According to HSE06, the complex formed by Mg incorporated on the Si sublattice and Mg incorporated on the Si sublattice in 4H-silicon carbide (charge-state-specific ground-state geometry) (remark: the spin is unsure; not checked against measurements) has a change in defect formation energy at -1.5% volumetric strain under hydrostatic deformation, charge state +1, Fermi level at the VBM of 329 meV, a change in defect formation energy at +1.5% volumetric strain under hydrostatic deformation, charge state +1, Fermi level at the VBM of -328 meV, a formation energy at -2% (001) biaxial strain relative to the unstrained crystal, charge state +1, Fermi level at the valence band maximum of 773 meV, a formation energy at +2% (001) biaxial strain relative to the unstrained crystal, charge state +1, Fermi level at the valence band maximum of -768 meV, a formation enthalpy change of the defect in charge state +1 with uniaxial loading along [100] to -1% strain, preferred orientation, Fermi energy at the valence-band edge of 200 meV and a formation enthalpy change of the defect in charge state +1 with uniaxial loading along [100] to +1% strain, preferred orientation, Fermi energy at the valence-band edge of -137 meV.